Simulation summary

| Formula | Symmetry | Theory | Result |
|---|---|---|---|
| beta-SrCN$_2$ | - | r²SCAN | electron DOS mass m$_{de}$ 0.59 m_e; electron effective density of states (Nc) at 300 K 1.1e+19 cm⁻³; energy difference between the first and second conduction bands 3.09 eV; effective hole mass 1.2 m_e; DOS effective mass m*$_{DOS}$ (holes) 2.3 m_e; 300 K effective density of valence-band states N$_V$ 8.8e+19 cm⁻³ |
| Au$_4$MgBa$_2$Sb$_3$ | P$\bar{4}$m2, No. 115 | r²SCAN+rVV10 | worst-axis ρ$_{0λ}$ 49.6 ×10⁻¹⁶ Ω m² |
| IrHf$_3$N | Cmcm, No. 63 | r²SCAN | V$_{zz}$(N) -0.52 ×10²¹ V/m²; η of the EFG at N 0.57; magnitude of the N quadrupole coupling constant 0.256 MHz; max. NQR freq. (N) 0.229 MHz |
| UTlCsCl$_6$ | P$\bar{3}$1c, No. 163 | r²SCAN+U shifted to the HSE06 gap | RI (long-wavelength limit) 1.71; high-frequency dielectric constant 2.92; n at 589 nm 1.74; Δn(λ → ∞) 0.041; birefringence at a wavelength of 589 nm 0.045; Abbe's number 30 |